Calculations on the reaction Al-O + H2O → Al-OH + H-O of one molecule with one Al-O bond in amorphous Zr2Al2O7 (at one 1.81 Å bond picked for a low transition state, with the attacked Al bonded to 5 O, and the leaving O to 1 Al and 2 Zr at angles of 101° and 125° to the bond) with transition-state theory on r2SCAN+rVV10 (remark: not checked against measurements; a learned potential made the glass; other bonds change too; the search is unsure in glasses with a metal; the attacked bond doesn't fully break; no tunnelling or back reaction) yield a log₁₀ of the elementary-step rate constant in s⁻¹ once the molecule has reached the bond, at 400 °C of 12.7, a log10(r/s⁻¹) for the per-bond rate r at 400 °C and an equilibrium gas pressure of 1 bar of 3.1, a log₁₀ of the elementary-step rate constant in s⁻¹ once the molecule has reached the bond, at 900 °C of 13.0 and a log10(r/s⁻¹) for the per-bond rate r at 900 °C and an equilibrium gas pressure of 1 bar of 3.8. Calculations on an O atom (of a hydroxyl; neighbours Ga at 1.87 Å (which has 4 O), Zn at 2.01 Å (5 O); H at 0.968 Å; 0.97 Å from the defect) at interstitial H (charge -1; as a hydroxyl; nearest metals Ga at 2.4 Å, Zn at 2.5 Å, Ga at 2.6 Å, Zn at 2.6 Å and Zn at 3.0 Å) in low-density amorphous InGaZnO₄ (5.24 g/cm³) with HSE06 ΔSCF on r2SCAN geometries (remark: a learned potential made the glass; metals trap two of the electrons, and in HSE06 such forms are almost never as stable as charge +1; includes a lasting rearrangement of the glass; without the cell's charged background, about 0.2 eV higher per unit of positive charge) yield an O 1s XPS binding energy shift vs. the mean over O atoms in the defect-free film of 0.95 eV. Calculations on (cyclopentadienyl)tris(dimethylamido)hafnium adsorbed on a full inhibitor layer of benzotriazole (bound by benzotriazole + OH* → C6H4N3* + H2O; 2.1 per nm²), less one molecule per cell, on non-crystalline SiO₂ with 4.1 surface OH groups per square nanometer (surface cell area 1.45 nm², p = 10 Pa) with transition-state theory on optB88-vdW//r2SCAN+rVV10 (remark: not checked against measurements; one patch of a glass that a learned potential made; the reference layer relaxed to a lower form; the slab has a lower form; with estimated vibrations) yield a log10 of the equilibrium fractional coverage of the molecular (non-dissociated) precursor state at 250 °C, ignoring its reactions of -4.0. Calculations on C in place of one Mo atom 0.6 Å below the Si-terminated Mo3Si(110) surface (C relaxes off the site) with rev-vdW-DF2 yield a vertical offset of C above the highest atoms of the clean substrate of -0.96 Å, a C offset from the lattice site of 1.17 Å, a nearest-neighbor C–Si distance of 1.90 Å, a nearest-neighbor C–Mo distance of 2.09 Å, a Bader effective charge of C of -1.46 e and a maximum displacement of the host atoms of 0.30 Å. With ωB97M-V/SMD//B3LYP-D4, we obtain for the aqueous oxidation of the Si-Si bond of Si(GeH3)2(OH)-SiH3 (a cluster model of SiGe) by HO2⁻ (3 further explicit waters, etchant at 1 mol/L, multistep oxidation) (remark: this method missed its lab check) a reactant complex (RC) electronic energy relative to infinitely separated reactants of -73.8 kJ mol⁻¹, an Eel(TS1, Si-O formation) − Eel(separated reactants) of -45.6 kJ mol⁻¹, a ΔE_elec of the intermediate (adduct) vs. separated reactants of -67.7 kJ mol⁻¹, an electronic energy of the second transition state relative to the separated reactants (Si-O forms, Si-Si breaks, O-O breaks and 2 H transfers) of -32.5 kJ/mol and a relative electronic energy of the product complex (separated reactants set to zero) of -595.0 kJ mol⁻¹. Calculations on the reaction SiH4(g) → SiH3* + H* (dissociative adsorption) at the two atoms of one dimer (bare Ge and bare Ge) on otherwise H-terminated Si(001)-(2×1) (cell cross-section 2.36 nm² parallel to the surface) with HSE06-D3(BJ)//r2SCAN+rVV10 (remark: r2SCAN+rVV10 missed its lab check on barriers) yield a barrier height referenced to the adsorbed state of 0.54 eV, an ETS − E(separated reactants) of 0.14 eV, an activation energy of the reverse reaction of 2.06 eV and a max(Ej − Ei) over all states i and later states j of the reaction path of 0.54 eV. Calculations on an ordered monolayer of the phosphonic acid C12H27O3P (R-PO(OH)2 → RPO3* + H2, R = dodecyl) on bare Co(0001) (4.76 molecules per nm², 1 per cell) with BEEF-vdW on rev-vdW-DF2 geometries (remark: not checked against measurements) yield an energy change per molecule on reaction of the gas with the uncoated surface (negative if energy is released) of -1.62 eV and a work function of the surface without the monolayer of 5.13 eV. Calculations on the dissociation of SnOCl₂ into SnCl₂ and O in the gas phase with CCSD(T)//ωB97X-D3(BJ) (remark: not checked against measurements) yield a BDE at 0 K of 2.38 eV. With r2SCAN (VASP), we obtain for substitutional Bi on the P sublattice at an anti-phase boundary on (110) in GaP (F-43m) (after a lateral shift from the ideal structure, charge state 0) (remark: not checked against measurements; the reference site may not be converged) a segregation energy at the site closest to the fault plane (negative = bound) of -0.260 eV. Calculations on an O atom (bonded to 2 In and 1 Ga; 3.46 Å from the defect) at interstitial H (charge -1; as H on metal; nearest metals In at 1.8 Å, In at 2.0 Å, Ga at 3.3 Å, Ga at 3.4 Å and Ga at 3.5 Å) in amorphous ternary oxide containing indium and gallium in a mole ratio of 3 to 1 with r2SCAN meta-GGA (remark: such values missed their lab check; a learned potential made the glass; usually not the lowest form at this charge; includes a lasting rearrangement of the glass) yield a ¹⁷O quadrupolar coupling constant C_Q of 5.26 MHz and a quadrupolar asymmetry of 0.32. With CCSD(T)//ωB97X-D3(BJ), we obtain for the dissociative attachment process e + CClBr₂I → Br⁻ + CClBrI in the gas phase (remark: not checked against measurements) a thermochemical threshold Eth(0 K) of -1.04 eV. Calculations on a freestanding nanowire (growth direction [111], diameter 0.73 nm) of Pt (Fm-3m) (longitudinal transport at 300 K, 19 atoms per period) with DFT (PBEsol) (remark: not checked against measurements) yield a G_ball of 6.55 G₀, an area-normalized ballistic conductance of 1.21 ×10¹⁵ S/m², a ballistic conductance per unit area normalised by its bulk value of 0.572, a CRTA conductivity divided by the bulk value at identical τ of 0.407 and a ratio of majority-spin to total ballistic conductance of 55 %.